Calculated properties

## AlZnY in P6_3/mmc, #194, biaxially strained by -3.6% in the (0001) plane, cell otherwise fixed
PBEsol results
strain energy: 39.21 meV per atom
mean in-plane stress (negative in compression): -9.187 GPa

## Sn3Pb3Cd2S8 in Pmm2, #25, +0.5% uniaxial deformation along [100]
PBEsol results
strain energy: 0.094 meV per atom
uniaxial normal stress (compression negative): 0.333 GPa